| compound | symmetry | system | theory | remark | result |
|---|---|---|---|---|---|
| HfTe4 | P4/mcc | - | BEEF-vdW | - | electronic density of states near the Fermi level (within about 0.2 eV) 0.225 states/eV per atom |
| Zr2Ge | P4/nmm | - | hybrid DFT (HSE06) | - | electronic density of states near the Fermi level (within about 0.2 eV) 0.527 states/eV per atom; shear modulus (VRH average) 60.45 GPa; Young's modulus (Voigt–Reuss–Hill average) 155.6 GPa; elastic stiffness coefficient c11 162.3 GPa; elastic stiffness coefficient c12 104.0 GPa; elastic stiffness coefficient c13 73.09 GPa |
| Ca2IrInN | P4/mmm | - | optB86b-vdW | - | electronic density of states near the Fermi level (within about 0.2 eV) 0.498 states/eV per atom |
| CoV3Ta2 | R-3m | - | LDA (VWN) | - | electronic density of states near the Fermi level (within about 0.2 eV) 1.206 states/eV per atom |
| AlGa2Ir3 | P4/mmm | - | DFT (PBEsol) | - | electronic density of states near the Fermi level (within about 0.2 eV) 0.372 states/eV per atom; shear modulus (VRH average) 72.89 GPa; Young's modulus (Voigt–Reuss–Hill average) 199.0 GPa; elastic stiffness coefficient c11 327.5 GPa; elastic stiffness coefficient c12 190.1 GPa; elastic stiffness coefficient c13 216.4 GPa |
| MgSr2Zn | Fm-3m | - | optB86b-vdW | - | electronic density of states near the Fermi level (within about 0.2 eV) 0.743 states/eV per atom; average band velocity magnitude at E_F 4.565 10⁵ m/s |
| HfTiTaSn | P4mm | - | DFT (PBEsol) | - | electronic density of states near the Fermi level (within about 0.2 eV) 0.672 states/eV per atom; average band velocity magnitude at E_F 3.738 10⁵ m/s; shear modulus (VRH average) 56.71 GPa; Young's modulus (Voigt–Reuss–Hill average) 149.3 GPa; elastic stiffness coefficient c11 178.7 GPa; elastic stiffness coefficient c12 130.4 GPa |
| SrY3Zn2 | P4/mmm | on the lattice of SrCa3Zn2 | WC | - | electronic density of states near the Fermi level (within about 0.2 eV) 1.517 states/eV per atom |
| IrTi3Ta2 | R-3m | - | LDA (VWN) | - | electronic density of states near the Fermi level (within about 0.2 eV) 0.925 states/eV per atom |
| Pd6Ge2S | P-62m | - | WC | - | electronic density of states near the Fermi level (within about 0.2 eV) 0.374 states/eV per atom |
| Ni3Zn3Al | R-3m | - | hybrid DFT (HSE06) | doubtful | electronic density of states near the Fermi level (within about 0.2 eV) 0.261 states/eV per atom |
| Al5P3BiSb | R3m | - | AM05 | - | electronic density of states near the Fermi level (within about 0.2 eV) 0.074 states/eV per atom |